- LaNi2Ga (R-3m): PBEsol elastic Debye temperature 273.1 K
- ordered In0.2Ga0.8N (Imm2): PET-OMat-S (machine-learned potential) elastic Debye temperature 552.4 K
- Sc2Pd2HgAu (Amm2): PBEsol elastic Debye temperature 265.3 K
- Al3BN2P2 (P-4m2): PBEsol elastic Debye temperature 792.9 K
- La2ZnSi (Fm-3m): PBEsol elastic Debye temperature 243.0 K
- Ru3RhAl4 (Pmmm): PBEsol elastic Debye temperature 529.9 K
- ZrAgZn2 (Fm-3m): PBEsol elastic Debye temperature 306.3 K
- MgLu2HfO6 (R-3): HSEsol elastic Debye temperature 421.1 K